Simulation summary

formula	space group	case	theory	remark	result
HfN	#194	V_N⁰ defect, simulation box of 36 atoms	SCAN	-	electronic density of states near the Fermi level (within about 0.4 eV) 0.246 states/eV per atom
MnFePtCo	P4mm	-	MACE-MPA-0 (machine-learned potential)	doubtful: it relaxed to a cell whose proportions differ from the given one's by over 8%	atomic volume 13.2 Å³ per atom
SnSSe	P-3m1	-	PBE+D3(BJ)	-	atomic volume 24.0 Å³ per atom
GeSiN₂O	#9	-	HSE06@PBE	-	calculated minimum direct energy gap 5.543 eV